DFT results

[r2SCAN+rVV10] C12H10Br2Se2 in #4: distance between the nearest carbon and hydrogen atoms = 1.08 Å, first-neighbor distance r(C–C) = 1.39 Å, distance between the nearest carbon and selenium atoms = 1.92 Å, distance between the nearest selenium and bromine atoms = 2.43 Å
[r2SCAN+U] LiMnCl3 in #148: distance between the nearest lithium and chlorine atoms = 2.50 Å, distance between the nearest manganese and chlorine atoms = 2.51 Å
[r2SCAN+rVV10] K3LiPu2S6 in #12: distance between the nearest plutonium and sulfur atoms = 2.70 Å, distance between the nearest lithium and sulfur atoms = 2.79 Å, distance between the nearest potassium and sulfur atoms = 3.12 Å
[r²SCAN] ordered SrIn0.8Ga0.2 in #123: distance between the nearest strontium and gallium atoms = 3.40 Å, distance between the nearest strontium and indium atoms = 3.50 Å
[r²SCAN] ordered Hf0.5Zr0.5Ag in #99: first-neighbor distance r(Ag–Ag) = 2.86 Å, distance between the nearest hafnium and silver atoms = 2.91 Å, distance between the nearest zirconium and silver atoms = 2.94 Å
[r²SCAN] Y2Pt3ZnAl4 in #115: distance between the nearest platinum and aluminum atoms = 2.45 Å, distance between the nearest zinc and aluminum atoms = 2.52 Å, distance between the nearest yttrium and platinum atoms = 3.19 Å
[r²SCAN] Y2Pt3GaGe4 in #115: distance between the nearest platinum and germanium atoms = 2.42 Å, distance between the nearest gallium and germanium atoms = 2.58 Å, distance between the nearest yttrium and germanium atoms = 3.10 Å
[r²SCAN] Na2CuSnCl6 in R3: distance between the nearest copper and chlorine atoms = 2.46 Å, distance between the nearest tin and chlorine atoms = 2.66 Å, distance between the nearest sodium and chlorine atoms = 2.78 Å
[r²SCAN] Sr4Mg3 in I4/mmm: first-neighbor distance r(Mg–Mg) = 3.23 Å, distance between the nearest strontium and magnesium atoms = 3.60 Å
[r²SCAN] LiYSn in Pnma: distance between the nearest lithium and tin atoms = 2.72 Å, distance between the nearest lithium and yttrium atoms = 3.14 Å
[r²SCAN] La2Pd3AlGe4 in #115: distance between the nearest palladium and germanium atoms = 2.49 Å, distance between the nearest aluminum and germanium atoms = 2.61 Å, distance between the nearest lanthanum and palladium atoms = 3.27 Å
[r²SCAN] Ru2GaB2 in I4/mmm: first-neighbor distance r(B–B) = 2.06 Å, distance between the nearest ruthenium and boron atoms = 2.17 Å, distance between the nearest ruthenium and gallium atoms = 2.59 Å
[r2SCAN+rVV10] Tl2ZnBr3Cl in P21/m: distance between the nearest zinc and chlorine atoms = 2.26 Å, distance between the nearest zinc and bromine atoms = 2.38 Å, distance between the nearest thallium and bromine atoms = 3.22 Å, distance between the nearest thallium and chlorine atoms = 3.25 Å
[r²SCAN] LuAlO3 in Imma: distance between the nearest aluminum and oxygen atoms = 1.87 Å, distance between the nearest lutetium and oxygen atoms = 2.17 Å
[r2SCAN+rVV10] RbGdCdSe3 in Cmcm: distance between the nearest cadmium and selenium atoms = 2.59 Å, distance between the nearest gadolinium and selenium atoms = 2.92 Å, distance between the nearest rubidium and selenium atoms = 3.43 Å
[r2SCAN+rVV10] Sr2CaCl6 in #136: distance between the nearest calcium and chlorine atoms = 2.74 Å, distance between the nearest strontium and chlorine atoms = 2.86 Å
[r²SCAN] Ca2Pd3Ga4Al in #115: distance between the nearest palladium and gallium atoms = 2.50 Å, distance between the nearest gallium and aluminum atoms = 2.59 Å, distance between the nearest calcium and gallium atoms = 3.17 Å
[r2SCAN+rVV10] YMg2Bi2 in #164: distance between the nearest magnesium and bismuth atoms = 2.87 Å, distance between the nearest yttrium and bismuth atoms = 3.25 Å
[r²SCAN] Pd2Si3 in #194: distance between the nearest palladium and silicon atoms = 2.43 Å
[r²SCAN] YCuAl in #62: distance between the nearest copper and aluminum atoms = 2.53 Å, distance between the nearest yttrium and copper atoms = 2.96 Å
[r²SCAN] ScPdAgAl in #216: distance between the nearest silver and aluminum atoms = 2.79 Å, distance between the nearest palladium and aluminum atoms = 2.79 Å, distance between the nearest scandium and palladium atoms = 2.79 Å
[r²SCAN] BaAu5Ga3 in #63: distance between the nearest gold and gallium atoms = 2.49 Å, distance between the nearest barium and gold atoms = 3.59 Å
[r2SCAN+rVV10] C8H10ClNO3 in P-1: distance between the nearest hydrogen and oxygen atoms = 0.97 Å, distance between the nearest hydrogen and nitrogen atoms = 1.05 Å, distance between the nearest carbon and hydrogen atoms = 1.08 Å, distance between the nearest carbon and oxygen atoms = 1.22 Å, first-neighbor distance r(C–C) = 1.34 Å, distance between the nearest hydrogen and chlorine atoms = 2.07 Å
[r²SCAN] Pb2GdSbO6 in #12: distance between the nearest antimony and oxygen atoms = 1.98 Å, distance between the nearest gadolinium and oxygen atoms = 2.26 Å, distance between the nearest lead and oxygen atoms = 2.55 Å
[r²SCAN] Ba2LaPd4Sn3 in P-4m2: distance between the nearest palladium and tin atoms = 2.71 Å, distance between the nearest lanthanum and palladium atoms = 2.90 Å, distance between the nearest barium and palladium atoms = 3.51 Å
[r²SCAN] SrAuZn2Si in #44: distance between the nearest zinc and silicon atoms = 2.47 Å, distance between the nearest gold and silicon atoms = 2.52 Å, distance between the nearest strontium and zinc atoms = 3.29 Å
[r²SCAN] omega-Nb in P6/mmm: first-neighbor distance r(Nb–Nb) = 2.66 Å
[r²SCAN] TiMnGa4 in #123: distance between the nearest manganese and gallium atoms = 2.54 Å, distance between the nearest titanium and gallium atoms = 2.61 Å
[r2SCAN+rVV10] osmium oxytetrafluoride (OsOF4) in #14: distance between the nearest osmium and oxygen atoms = 1.64 Å, distance between the nearest osmium and fluorine atoms = 1.85 Å
[r²SCAN] CaCuHg2F8 in #2: distance between the nearest copper and fluorine atoms = 1.88 Å, distance between the nearest mercury and fluorine atoms = 2.26 Å, distance between the nearest calcium and fluorine atoms = 2.27 Å
[r²SCAN] YMgAu4 in #12: distance between the nearest magnesium and gold atoms = 2.87 Å, distance between the nearest yttrium and gold atoms = 3.00 Å
[r²SCAN] CrGa12Al6 in P-1: first-neighbor distance r(Ga–Ga) = 2.58 Å, distance between the nearest gallium and aluminum atoms = 2.60 Å, distance between the nearest chromium and gallium atoms = 2.65 Å